When diffusion of the pair of substitutional Cl and a vacancy on Si sites along the coincidence interface of tetragonal MoSi2(110) with β-Si3N4(0001) (matched at 3:1 surface cells, rotated by 29.9°, Si3N4 strained by 3.1% and 2.8%) is calculated with RPBE (remark: the same calculation in r2SCAN missed its lab check; an idealized interface), the energy barrier to migration along [-111] is 3.03 eV, the migration barrier in the plane, perpendicular to [-111] is 3.03 eV, the migration barrier along the easiest direction, referenced to bulk is 1.66 eV and the migration barrier in the easiest direction minus the bulk's, plus the segregation energy is -0.48 eV.
When Au migration by the vacancy mechanism in NbC in Fm-3m (on C's site, paired with a vacancy of C) is calculated with PBEsol on r²SCAN geometries (remark: not checked against measurements; the ideal crystal is unstable in this method; activation energies built on it missed their lab check), the 3D migration barrier is 3.30 eV and the peak energy of the highest impurity–vacancy exchange step, measured from the most strongly bound impurity–vacancy pair is 3.14 eV.
We ran optB86b-vdW on r²SCAN geometries on Cd migration by the vacancy mechanism in RuTi in Pm-3m (on Ru's site, paired with a vacancy of Ru) (remark: not checked against measurements; an upper bound; activation energies built on it missed their lab check) and found that its 3D migration barrier is 3.89 eV and its peak energy of the highest impurity–vacancy exchange step, measured from the most strongly bound impurity–vacancy pair is 1.51 eV.
We ran PBEsol on r²SCAN geometries on Sb migration by the vacancy mechanism in TiSi2 in Cmcm (on Si's site, paired with a vacancy of Si, axes a < c < b) (remark: not checked against measurements; activation energies built on it missed their lab check) and found that its in-plane migration barrier, (010) plane is 1.10 eV, its upper bound on the 3D migration barrier is 2.66 eV and its peak energy of the highest impurity–vacancy exchange step, measured from the most strongly bound impurity–vacancy pair is 0.73 eV.
We ran PBEsol on r²SCAN geometries on Fe(i) diffusion in N3Ta4 in No. 139 (vacancy-ordered rock-salt structure) (remark: not checked against measurements) and found that its 3D migration barrier is 3.47 eV and its transition-state solution energy of Fe, highest saddle, vs. elemental bulk Fe is 6.85 eV.
When In diffusing by the vacancy mechanism in Al3Ni2 in No. 164 (starting from In on Ni's site and a vacancy of Ni, whose lowest pair has In moved to Al's site) is calculated with optB86b-vdW on r²SCAN geometries (remark: not checked against measurements; an upper bound; activation energies built on it missed their lab check), the in-plane migration barrier, (001) plane is 2.40 eV, the upper bound on the 3D migration barrier is 2.76 eV and the peak energy of the highest impurity–vacancy exchange step, measured from the most strongly bound impurity–vacancy pair is 1.80 eV.
We ran DFT-HSE06 on Mn migration by the interstitial mechanism in zinc-blende SiGe in F-43m (an ordered alloy, path: the lowest for long-range travel, charge 0) (remark: an unconfirmed saddle; not checked against measurements) and found that its migration energy is 0.58 eV, its migration volume (positive if pressure raises the barrier) is 5.3 Å3, its biaxial strain sensitivity of the activation energy for migration, (001) plane, tension positive, signed minimum over orientations is -38 meV/%, its maximum ∂Em/∂ε_biax over orientations, (001) plane, tensile strain positive is -36 meV/%, its smallest signed change in migration barrier per unit tensile strain over all orientations, uniaxial stress along [110] is -26 meV/% and its highest change in migration barrier per unit tensile strain over all orientations, uniaxial stress along [110] is -11 meV/%.
When Hf migration by the vacancy mechanism in RuAl in Pm-3m (on Al's site, paired with a vacancy of Al) is calculated with RPBE on r²SCAN geometries (remark: not checked against measurements; a structure wasn't relaxed in its final electronic state; activation energies built on it missed their lab check), the 3D migration barrier is 3.15 eV and the peak energy of the highest impurity–vacancy exchange step, measured from the most strongly bound impurity–vacancy pair is 3.15 eV.
We ran DFT-PBEsol on Ge(i) diffusion in rhombohedral perovskite lanthanum aluminate (path: the lowest for long-range travel along one line, charge +4) (remark: not checked against measurements) and found that its migration energy is 1.16 eV.
We ran DFT-r2SCAN on Cd diffusing by the vacancy mechanism in vanadium nitride in No. 187 (on V's site, paired with a vacancy of V) (remark: not checked against measurements; a structure wasn't relaxed in its final electronic state; activation energies built on it missed their lab check) and found that its in-plane migration barrier, (001) plane is 2.54 eV, its upper bound on the 3D migration barrier is 2.96 eV and its peak energy of the highest impurity–vacancy exchange step, measured from the most strongly bound impurity–vacancy pair is 1.24 eV.
We ran RPBE on r²SCAN geometries on Ge migration by the interstitial mechanism in W2C in P-31m (remark: not checked against measurements) and found that its in-plane migration barrier, (001) plane is 0.79 eV, its 3D migration barrier is 2.28 eV and its transition-state solution energy of Ge, highest saddle, vs. elemental bulk Ge is 6.02 eV.
When W diffusing by the vacancy mechanism in titanium monosilicide in No. 62 (on Ti's site, paired with a vacancy of Ti, axes b < c < a) is calculated with DFT-r2SCAN (remark: not checked against measurements; activation energies built on it missed their lab check), the activation energy for migration in the [010] direction is 4.11 eV, the upper bound on the 3D migration barrier is 4.32 eV and the peak energy of the highest impurity–vacancy exchange step, measured from the most strongly bound impurity–vacancy pair is 4.11 eV.
We ran RPBE on diffusion of the pair of substitutional Ti and a vacancy on Si sites in bulk tetragonal MoSi2 (remark: the same calculation in r2SCAN missed its lab check) and found that its Em is 1.05 eV.
When Sn(i) diffusion in iridium monosilicide in No. 62 (axes b < a < c) is calculated with RPBE on r²SCAN geometries (remark: not checked against measurements), the activation energy for migration in the [010] direction is 2.12 eV, the 3D migration barrier is 2.34 eV and the transition-state solution energy of Sn, highest saddle, vs. elemental bulk Sn is 4.86 eV.
We ran RPBE on r²SCAN geometries on K diffusing by the vacancy mechanism in AlCTa2 in No. 194 (on Al's site, paired with a vacancy of Al) (remark: not checked against measurements; a lower resting form in this method isn't counted; activation energies built on it missed their lab check) and found that its in-plane migration barrier, (001) plane is 0.94 eV and its peak energy of the highest impurity–vacancy exchange step, measured from the most strongly bound impurity–vacancy pair is 0.94 eV.
We ran DFT-r2SCAN on He(i) diffusion in α-beryllium oxide (path: the lowest for long-range travel along one line, charge 0) (remark: not checked against measurements) and found that its migration energy is 1.84 eV, its migration volume (positive if pressure raises the barrier) is 2.2 Å3, its ∂Em/∂ε_biax in the (001) plane, tensile strain positive is -160 meV/% and its strain derivative of the migration barrier for uniaxial stress along [100] (tensile strain positive) is -60 meV/%.
When Bi diffusing by the vacancy mechanism in dimolybdenum carbide in No. 60 (on Mo's site, paired with a vacancy of Mo, axes a < c < b) is calculated with RPBE on r²SCAN geometries (remark: not checked against measurements; activation energies built on it missed their lab check), the activation energy for migration in the [001] direction is 4.61 eV, the upper bound on the 3D migration barrier is 4.77 eV and the peak energy of the highest impurity–vacancy exchange step, measured from the most strongly bound impurity–vacancy pair is 4.22 eV.
We ran optB86b-vdW on r²SCAN geometries on Ti(i) diffusion in niobium nitride in No. 187 (remark: not checked against measurements; a lower path may be missing) and found that its activation energy for migration in the [001] direction is 1.39 eV, its upper bound on the 3D migration barrier is 1.70 eV and its transition-state solution energy of Ti, highest saddle, vs. elemental bulk Ti is 10.79 eV.
When Ti migration by the vacancy mechanism in MoC in P-6m2 (on Mo's site, paired with a vacancy of Mo) is calculated with PBEsol on r²SCAN geometries (remark: not checked against measurements; activation energies built on it missed their lab check), the in-plane migration barrier, (001) plane is 3.14 eV, the upper bound on the 3D migration barrier is 3.42 eV and the peak energy of the highest impurity–vacancy exchange step, measured from the most strongly bound impurity–vacancy pair is 1.84 eV.
When diffusion of the pair of substitutional As and a vacancy on Si sites along the Σ5 (001) twist grain boundary in diamond-cubic Si (charge 0) is calculated with DD-PBE0 (remark: not checked against measurements; the saddle's electronic state is unsure), the energy barrier to migration along [310] is 2.04 eV, the migration barrier along the easiest direction, referenced to bulk is 0.94 eV and the migration barrier in the easiest direction minus the bulk's, plus the segregation energy is -1.04 eV.
We ran PBEsol on r²SCAN geometries on Ta migration by the vacancy mechanism in OsAl in Pm-3m (on Al's site, paired with a vacancy of Al) (remark: not checked against measurements; activation energies built on it missed their lab check) and found that its 3D migration barrier is 4.97 eV and its peak energy of the highest impurity–vacancy exchange step, measured from the most strongly bound impurity–vacancy pair is 4.97 eV.
We ran PBEsol on r²SCAN geometries on Hf diffusing by the vacancy mechanism in aluminum in No. 225 (on Al's site, paired with a vacancy of Al) (remark: not checked against measurements) and found that its 3D migration barrier is 1.42 eV, its peak energy of the highest impurity–vacancy exchange step, measured from the most strongly bound impurity–vacancy pair is 1.42 eV and its solute–vacancy binding enthalpy at 0 K (positive when the pair is bound) is 0.10 eV.
When Pd migration by the interstitial mechanism in TaN in P-6m2 is calculated with PBEsol on r²SCAN geometries (remark: not checked against measurements), the in-plane migration barrier, (001) plane is 2.12 eV, the upper bound on the 3D migration barrier is 3.85 eV, the transition-state solution energy of Pd, highest saddle, vs. elemental bulk Pd is 14.10 eV, the energy of the true interstitial relative to the lowest-energy configuration, in which it occupies a host site is 0.03 eV and the activation energy for migration as a true interstitial, with no stop on a host atom's site is 2.77 eV.
We ran RPBE on r²SCAN geometries on Rh migration by the vacancy mechanism in NiSi in Pnma (starting from Rh on Si's site and a vacancy of Si, whose lowest pair has Rh moved to Ni's site, axes b < a < c) (remark: not checked against measurements; an upper bound; activation energies built on it missed their lab check) and found that its activation energy for migration in the [010] direction is 1.26 eV, its upper bound on the 3D migration barrier is 1.56 eV and its peak energy of the highest impurity–vacancy exchange step, measured from the most strongly bound impurity–vacancy pair is 1.11 eV.